DFT results

tetragonal SiTa$_{2}$ (space group I4/mcm, tetragonal), (101) facet, 5.8 Å thick / DFT-LDA / density of electronic states g(E) within roughly 0.2 eV on either side of the Fermi level 0.845 states/eV per atom
ferroelectric LiNbO$_{3}$, (11$\bar{2}$0) facet, 10.3 Å thick / DFT (PBEsol) / electron affinity χ 3.87 eV; vs observed: LiNbO3 (R3c): electron affinity 1.5 eV
trigonal Al$_{2}$Cu (space group P$\bar{3}$m1, trigonal) / DFT-LDA / density of electronic states g(E) within roughly 0.4 eV on either side of the Fermi level 0.265 states/eV per atom
orthorhombic GeO$_{4}$Si (space group C222$_{1}$, orthorhombic), (110) facet, 10.0 Å thick / HSE06@PBE / electron affinity χ 3.77 eV